Simulation summary

We ran optPBE-vdW on Zr2Ge [I4/mmm] and found that its electronic DOS in a window of about ±0.2 eV centered on the Fermi energy is 0.591 states/eV per atom.
We ran r2SCAN meta-GGA on BaZnAl2 [No. 166] and found that its electronic DOS in a window of about ±0.2 eV centered on the Fermi energy is 0.554 states/eV per atom and its Fermi-surface average of vF is 4.936 10⁵ m/s.
When the (0001) surface of Co2Sn3 [P63/mmc] (18.9 Å film) is calculated with HSE06 hybrid DFT, the electronic DOS in a window of about ±0.2 eV centered on the Fermi energy is 0.371 states/eV per atom.
When the (10-10) Ba2MgSn6 surface [No. 164] (6.0 Å thick film) is calculated with HSE06 hybrid DFT (remark: doubtful), the electronic DOS in a window of about ±0.2 eV centered on the Fermi energy is 0.355 states/eV per atom.